MnYB2 in Pnma, elements: metals
functional: r²SCAN
minimum site-exchange energy of two unlike atoms: 3.29 eV

Al2PrSi2 in P-3m1, elements: metals
functional: r²SCAN
minimum site-exchange energy of two unlike atoms: 1.41 eV

Zr5Sb2 in Ibam, elements: metals
functional: r²SCAN
minimum site-exchange energy of two unlike atoms: 1.65 eV

AgK2SbO4 in P4/mmm, elements: metals
functional: r²SCAN
minimum site-exchange energy of two unlike atoms: 1.41 eV

GaLaSb2 in C2221
functional: r2SCAN+rVV10
minimum site-exchange energy of two unlike atoms: 0.85 eV

HfAuIn in F-43m, elements: metals
functional: r²SCAN
minimum site-exchange energy of two unlike atoms: 2.52 eV

BiLaOS2 in P4/nmm
functional: r2SCAN+rVV10
minimum site-exchange energy of two unlike atoms: 1.27 eV

LiYGe in F-43m, elements: metals
functional: r²SCAN
minimum site-exchange energy of two unlike atoms: 1.50 eV

Cu7Pt in Fm-3m
functional: r²SCAN
minimum site-exchange energy of two unlike atoms: 0.14 eV

Mn2As in F-43m, elements: metals
functional: r²SCAN
minimum site-exchange energy of two unlike atoms: 2.11 eV

HfPdGe in F-43m, elements: metals
functional: r²SCAN
remark: another defect is cheaper
minimum site-exchange energy of two unlike atoms: 3.93 eV

LaSi in Cmcm, elements: metals
functional: r²SCAN
remark: another defect is cheaper
minimum site-exchange energy of two unlike atoms: 3.57 eV

Heusler Co2ZrSn in Fm-3m, elements: metals
functional: r²SCAN
minimum site-exchange energy of two unlike atoms: 2.88 eV

Pt2CsTe3 in P-3m1
functional: r2SCAN+rVV10
minimum site-exchange energy of two unlike atoms: 2.90 eV

FeSi in Pnma, elements: metals
functional: r²SCAN
minimum site-exchange energy of two unlike atoms: 2.37 eV

HfTe5 in Cmcm
functional: r2SCAN+rVV10
minimum site-exchange energy of two unlike atoms: 2.60 eV

TaCo in Pm-3m, elements: metals
functional: r²SCAN
minimum site-exchange energy of two unlike atoms: 2.22 eV

half-Heusler PtTiGe in F-43m, elements: metals
functional: r²SCAN
minimum site-exchange energy of two unlike atoms: 3.80 eV

Cd3Ni2Hf in Fd-3m, elements: metals
functional: r²SCAN
minimum site-exchange energy of two unlike atoms: 1.16 eV

Ga2Co21B6 in Fm-3m
functional: r²SCAN
minimum site-exchange energy of two unlike atoms: 0.02 eV

OsSbP in P21/c, elements: metals
functional: r²SCAN
minimum site-exchange energy of two unlike atoms: 5.41 eV

AlNbCo2 in P4/mmm
functional: r²SCAN
minimum site-exchange energy of two unlike atoms: 0.04 eV

NbCsSe2 in P63/mmc, elements: metals
functional: r2SCAN+rVV10
minimum site-exchange energy of two unlike atoms: 4.74 eV

CoGe in Pnma, elements: metals
functional: r²SCAN
remark: another defect is cheaper
minimum site-exchange energy of two unlike atoms: 3.29 eV